First-principles data

r2SCAN meta-GGA gives LaIrAuSn2 intermetallic in P21/m, No. 11 a heat of formation of -0.7 eV/atom.

r2SCAN meta-GGA gives palladium bismuth telluride (Pd12Bi3Te) in P4/mmm, No. 123 a heat of formation of -0.2 eV/atom.

r²SCAN+rVV10 predicts that RhH2F6 in C2/c, No. 15 has a heat of formation of -1.6 eV/atom.

r2SCAN meta-GGA predicts that RhCu11 in C2/m has a heat of formation of 0.0 eV/atom.

r2SCAN meta-GGA predicts that ScNiZnAl intermetallic in F-43m, No. 216 has a heat of formation of -0.5 eV/atom.

r2SCAN meta-GGA predicts that actinium rhenium oxide (Ac3Re2O10) in C2/m, No. 12 has a heat of formation of -2.9 eV/atom.

r2SCAN meta-GGA predicts that Rh2GeAs in P21/m, No. 11 has a heat of formation of -0.6 eV/atom.

r²SCAN+rVV10 gives C5H6S4 in C2/c a heat of formation of 0.0 eV/atom.

r²SCAN+rVV10 predicts that rubidium potassium uranium sulfide (Rb2K3US6) in C2/m, No. 12 has a heat of formation of -1.4 eV/atom.

r2SCAN meta-GGA gives Ag5Zn in P4/mmm a heat of formation of 0.0 eV/atom.

r2SCAN meta-GGA gives orthorhombic inverse perovskite Ca3GeO in Pnma, No. 62 a heat of formation of -1.7 eV/atom.

r2SCAN meta-GGA gives Ca2CuIn8 intermetallic in P4/mmm, No. 123 a heat of formation of -0.3 eV/atom.